Computed values

When a (11-20)-oriented surface of ferroelectric lithium niobate (10.3 Å film) is calculated with PBE0@PBE, the ionization potential is 8.52 eV.
We ran PBEsol on a neutral Te vacancy in cubic GeTe [Fm-3m] (32-atom cell, Ge-rich) and found that its E_form is 2.22 eV.